DFT results

r2SCAN with HSE06 band edges gives a Gd_Al center in κ-aluminum(III) oxide (Wyck. 4a, frac. coords. 0.17 0.03 0) a zero-phonon energy for electron capture at a centre of charge +1 of 5.48 eV, a Franck–Condon relaxation energy on electron trapping by the +1 charge state of 1.51 eV, a mean phonon energy Eph for capture of an electron by the +1 charge state of 74 meV, a lower-bound estimate of the Huang–Rhys parameter S for electron trapping in charge state +1 of 20.4, a classical nonradiative multiphonon (NMP) barrier for electron capture in charge state +1 of 2.60 eV and a photoluminescence peak energy for radiative recombination of a conduction-band electron with the defect in charge state +1 of 3.96 eV.
HSE06 hybrid DFT predicts that a Si_Al center in tetragonal CuZn2AlTe4 (I-42m) has a (+/0) defect level above the top of the valence band of 1.43 eV, a (+/0) defect level below the bottom of the conduction band of 0.83 eV, a (0/-) defect level above the top of the valence band of 1.52 eV and a (0/-) defect level below the bottom of the conduction band of 0.74 eV.
r2SCAN meta-GGA gives rock-salt neodymium monophosphide(1 1 1) (a half layer of Nd termination above P) a half the trace of the surface stress tensor (tensile positive) of -0.6 N/m.
HSE06 hybrid DFT gives Ge vacancy in Ge2TeSe (Pm) (site 1a at 0 0 0) a (0/-) defect level above the top of the valence band of 0.00 eV, a (0/-) defect level below the bottom of the conduction band of 0.20 eV, a (-/2-) defect level above the top of the valence band of 0.00 eV and a (-/2-) defect level below the bottom of the conduction band of 0.20 eV.
HSE06 hybrid DFT gives a H_i center in trigonal MgZn7O8 (P3m1) a (+/0) defect level above the top of the valence band of 2.77 eV and a (+/0) defect level below the bottom of the conduction band of 0.04 eV.
HSE06 hybrid DFT predicts that monoclinic In7GaO12(2 1 -1) (C2/c) (3 O termination above 2 O, from the bulk band edges) has an E_vac − E_VBM of 7.52 eV.
HSE06 hybrid DFT predicts that monoclinic InPO4·2H2O(1 1 -1) (a half layer of H termination above H (out of O2H), 2 O (out of O2H), a half layer of H and 3 O, from the bulk band edges) has an E_vac − E_VBM of 8.83 eV.
r2SCAN+rVV10 with HSE06 band edges predicts that an I_Se center in monoclinic InSbSe (Cm) (Wyck. 2a, frac. coords. 0.89 0 0.22) (remark: further charges may be stable) has a zero-phonon line energy E_ZPL for capture of a hole by the defect with charge -1 of 1.22 eV, a dFC (hole capture, initial charge state -1) of 0.27 eV, an average vibrational quantum for hole capture by a center of charge -1 of 10 meV, a lower bound on the Huang–Rhys factor S for hole capture in charge state -1 of 27.8, a ΔEb (classical, nonradiative hole capture, q = -1) of 0.86 eV and a free-to-bound emission peak (radiative hole capture, initial q = -1) of 0.95 eV.
r2SCAN+U gives monoclinic NiMnIn2O6 (P21/c) a theoretical VBM–CBM gap of 1.78 eV.
r2SCAN meta-GGA predicts that the (110) surface of Ba4Ir3O10 (P21/c) (ending in Ir over Ba) has a WF of 3.86 eV.
r2SCAN+rVV10 with HSE06 band edges predicts that a v_Zn center in tetragonal MgHgZn2Se4 (I-42m) (remark: further charges may be stable) has a number of unpaired electrons (q = +2) of 0.00, a number of unpaired electrons (q = 0) of 0.00, a number of unpaired electrons (q = -1) of 1 and a number of unpaired electrons (q = -2) of 0.00.
r2SCAN+rVV10 with HSE06 band edges predicts that a v_Sb center in zinc-blende aluminium antimonide (growth conditions giving the lowest defect formation energy) (remark: further charges may be stable) has a defect formation energy with EF halfway between the VBM and CBM of 3.41 eV.
r2SCAN meta-GGA gives orthorhombic distrontium silicate(0 1 0) (O termination above Sr2SiO2) a surface formation energy of 0.90 J/m².
HSE06 hybrid DFT predicts that a neutral v_O center (on the site with bonds of Ga 1.94, In 2.21, In 2.21, In 2.23 Å) in ordered crystalline indium gallium zinc oxide (neutral) (remark: this method missed its lab check) has a formation energy with the chemical potential set to half the energy of a free O2 molecule of 4.60 eV.
r2SCAN+rVV10 gives monoclinic Y5BiTe5(0 1 0) (C2/m) (Y5BiTe5 termination above Y5BiTe5) a change in distance of the outermost Y atoms from the slab midplane on relaxation of -0.22 Å and a change in distance of the outermost Bi atoms from the slab midplane on relaxation of 0.30 Å.
HSE06 hybrid DFT gives Ca migration by the interstitial mechanism in Si3N4 (P63/m) (β-phase, charge +2) a migration barrier Em in the [0 0 1] direction of 0.14 eV.